DFT results

Ga2Al2Si11C11O6 in P3m1, no. 156 | r²SCAN+rVV10 | mass per unit volume: 3.68 g/cm³ | energy relative to the most stable decomposition products: 147 meV/atom | cohesion energy: 6.26 eV atom⁻¹
intermetallic K2MgSn in Cmcm, no. 63 | r2SCAN | mass per unit volume: 2.46 g/cm³ | energy relative to the most stable decomposition products: 8 meV/atom | cohesion energy: 1.90 eV atom⁻¹
Na2Si6O13 in P21/c, no. 14 | r2SCAN | mass per unit volume: 2.36 g/cm³ | energy relative to the most stable decomposition products: 8 meV/atom | cohesion energy: 6.08 eV atom⁻¹
beta-CuSCN in P63mc, no. 186 | r2SCAN | mass per unit volume: 2.98 g/cm³ | energy relative to the most stable decomposition products: 286 meV/atom | cohesion energy: 4.68 eV atom⁻¹ [measured: CuSCN (phase not stated): density = 2.85 g/cm³ (288 to 298 K)]
CaIrO3 (calcium iridium oxide) in P21/c, no. 14 | r2SCAN | mass per unit volume: 8.20 g/cm³ | energy relative to the most stable decomposition products: 47 meV/atom | cohesion energy: 5.40 eV atom⁻¹
BiNi2TaRe2O14 in P3 | r²SCAN+U+rVV10 | mass per unit volume: 6.73 g/cm³ | energy relative to the most stable decomposition products: 103 meV/atom
RbBa3Ir6O19 in R3 | r2SCAN | mass per unit volume: 7.69 g/cm³ | energy relative to the most stable decomposition products: 13 meV/atom | cohesion energy: 5.00 eV atom⁻¹ | total DOS at the Fermi energy: 0.22 per eV per atom
NaHf4Nb6Sn4C8 in P2/m, no. 10 | r2SCAN | mass per unit volume: 8.38 g/cm³ | energy relative to the most stable decomposition products: 31 meV/atom | cohesion energy: 6.72 eV atom⁻¹ | total DOS at the Fermi energy: 0.23 per eV per atom
intermetallic HoMg2 in P63/mmc, no. 194 | r2SCAN | mass per unit volume: 4.63 g/cm³ | energy relative to the most stable decomposition products: -3 meV/atom | total DOS at the Fermi energy: 0.88 per eV per atom
Sr2LaTaO6 (strontium lanthanum tantalum oxide) in Pc, no. 7 | r2SCAN | mass per unit volume: 6.55 g/cm³ | energy relative to the most stable decomposition products: 1 meV/atom | cohesion energy: 6.63 eV atom⁻¹
intermetallic CoCu2Ga7 in P4/mnc, no. 128 | r2SCAN | mass per unit volume: 7.67 g/cm³ | energy relative to the most stable decomposition products: 54 meV/atom | cohesion energy: 3.31 eV atom⁻¹ | total DOS at the Fermi energy: 0.27 per eV per atom
Zn2SeS in R3m, no. 160 | r2SCAN | mass per unit volume: 4.75 g/cm³ | energy relative to the most stable decomposition products: 13 meV/atom | cohesion energy: 3.01 eV atom⁻¹